Calculated properties

Compound, Space group, Case, Theory, Remark, Result
ZrSiO4, I4_1/amd, "Si monovacancy, in the q = -4 charge state", r²SCAN, such values missed their lab check; the frozen core may make Si's shifts 10 to 20% too large, "ΔEB(Si 2p) w.r.t. perfect bulk (initial-state approx., 1 atom, 3.6 Å from defect center) -0.98 eV"
beta-Si3N4, -, "N monovacancy neighboring C replacing Si, defect charge +3, at the N position coordinated by 3 silicon atoms at 1.73 Å", r²SCAN, such values missed their lab check; the frozen core may make Si's shifts 10 to 20% too large, "ΔEB(Si 2p) w.r.t. perfect bulk (initial-state approx., 1 atom, 2.8 Å from defect center) 1.73 eV; ΔEB(Si 2p) w.r.t. perfect bulk (initial-state approx., 1 atom, 2.9 Å from defect center) 1.73 eV; Si 2p BE(defective) − BE(pristine), initial state only, 2-atom mean for the lower-valued of 2 kinds of site at 3.2 Å from the defect centre 1.52 eV; mean Si 2p BE shift vs. defect-free bulk in the initial-state approximation (2 atoms 3.2 Å from the defect centre, higher-valued of 2 groups at this distance) 2.13 eV; ΔEB(Si 2p) relative to the perfect crystal (initial state, mean of 2 atoms 3.4 Å from the defect centre) 1.43 eV"
Si-I, -, "O interstitial defect neighboring substitutional B, in the q = -1 charge state", r²SCAN, such values missed their lab check; one k-point can split like atoms by about 0.3 eV; the frozen core may make Si's shifts 10 to 20% too large, "ΔEB(Si 2p) w.r.t. perfect bulk (initial-state approx., 1 atom, 1.1 Å from defect center) -0.12 eV; ΔEB(Si 2p) relative to the perfect crystal (initial state, mean of 2 atoms 2.6 Å from the defect centre) -0.26 eV; ΔEB(Si 2p) w.r.t. perfect bulk (initial-state approx., 1 atom, 2.9 Å from defect center) -0.02 eV; ΔEB(Si 2p) w.r.t. perfect bulk (initial-state approx., 1 atom, 3.1 Å from defect center) -0.49 eV; ΔEB(Si 2p) w.r.t. perfect bulk (initial-state approx., 1 atom, 3.2 Å from defect center) -0.49 eV; ΔEB(Si 2p) w.r.t. perfect bulk (initial-state approx., 1 atom, 3.3 Å from defect center) -0.42 eV"
4H-SiC, P6_3mc, "H interstitial defect neighboring a C monovacancy, 4H structure, charge state -1, at the carbon site coordinated by 4 silicon atoms at 1.89 Å", r²SCAN, such values missed their lab check; the frozen core may make Si's shifts 10 to 20% too large, "initial-state Si 2p core-level binding-energy shift relative to the perfect crystal (single atom 1.7 Å from the defect center, lower value of the 2 inequivalent sites at that distance) -1.03 eV; initial-state chemical shift of the silicon 2p binding energy, referenced to the perfect lattice, for the atom with the higher value of 2 distinct kinds lying 1.7 Å from the centre of the defect -0.95 eV; ΔEB(Si 2p) relative to the perfect crystal (initial state, mean of 2 atoms 2.0 Å from the defect centre) -0.23 eV; ΔEB(Si 2p) relative to the perfect crystal (initial state, mean of 2 atoms 3.2 Å from the defect centre) -0.33 eV"
α-quartz SiO2, P3_221, "O self-interstitial, in the q = -2 charge state", r²SCAN, such values missed their lab check; the frozen core may make Si's shifts 10 to 20% too large, "initial-state Si 2p core-level binding-energy shift relative to the perfect crystal (single atom 1.7 Å from the defect center, lower value of the 2 inequivalent sites at that distance) -2.76 eV; initial-state chemical shift of the silicon 2p binding energy, referenced to the perfect lattice, for the atom with the higher value of 2 distinct kinds lying 1.7 Å from the centre of the defect -2.70 eV; ΔEB(Si 2p) w.r.t. perfect bulk (initial-state approx., 1 atom, 2.8 Å from defect center) -1.83 eV; ΔEB(Si 2p) w.r.t. perfect bulk (initial-state approx., 1 atom, 3.0 Å from defect center) -2.15 eV; ΔEB(Si 2p) w.r.t. perfect bulk (initial-state approx., 1 atom, 3.3 Å from defect center) -1.43 eV"
Si2N2O, Cmc21, "F on O's site next to P on Si's site, charge 0", r²SCAN, such values missed their lab check; the frozen core may make Si's shifts 10 to 20% too large, "ΔEB(Si 2p) w.r.t. perfect bulk (initial-state approx., 1 atom, 2.8 Å from defect center) 0.12 eV; ΔEB(Si 2p) w.r.t. perfect bulk (initial-state approx., 1 atom, 2.9 Å from defect center) 0.08 eV; ΔEB(Si 2p) w.r.t. perfect bulk (initial-state approx., 1 atom, 3.0 Å from defect center) -0.02 eV; initial-state Si 2p core-level binding-energy shift relative to the perfect crystal (single atom 3.1 Å from the defect center, lower value of the 2 inequivalent sites at that distance) -0.19 eV; initial-state chemical shift of the silicon 2p binding energy, referenced to the perfect lattice, for the atom with the higher value of 2 distinct kinds lying 3.1 Å from the centre of the defect 0.07 eV; ΔEB(Si 2p) w.r.t. perfect bulk (initial-state approx., 1 atom, 3.2 Å from defect center) -0.13 eV"
zinc-blende SiGe, F-43m, "interstitial H, an ordered alloy, charge +1", r²SCAN, such values missed their lab check; one k-point can split like atoms by about 0.3 eV; the frozen core may make Si's shifts 10 to 20% too large, "ΔEB(Si 2p) w.r.t. perfect bulk (initial-state approx., 1 atom, 1.6 Å from defect center) 0.72 eV; ΔEB(Si 2p) relative to the perfect crystal (initial state, mean of 2 atoms 3.1 Å from the defect centre) 0.35 eV; ΔEB(Si 2p) w.r.t. perfect bulk (initial-state approx., 1 atom, 3.2 Å from defect center) 0.36 eV; ΔEB(Si 2p) relative to the perfect crystal (initial state, mean of 4 atoms 4.1 Å from the defect centre) 0.28 eV"
HfSiO4, I41/amd, "Ge on Hf's site, charge 0", r²SCAN, such values missed their lab check; the frozen core may make Si's shifts 10 to 20% too large, "ΔEB(Si 2p) w.r.t. perfect bulk (initial-state approx., 1 atom, 2.8 Å from defect center) 0.20 eV; ΔEB(Si 2p) w.r.t. perfect bulk (initial-state approx., 1 atom, 3.3 Å from defect center) -0.49 eV; ΔEB(Si 2p) relative to the perfect crystal (initial state, mean of 2 atoms 3.4 Å from the defect centre) 0.24 eV; ΔEB(Si 2p) w.r.t. perfect bulk (initial-state approx., 1 atom, 3.6 Å from defect center) 0.28 eV"